First-principles data

## ordered Sn0.25Ge0.75 (space group P63mc)
rSCAN results
electronic density of states near the Fermi level (within about 0.4 eV): 0.060 states/eV per atom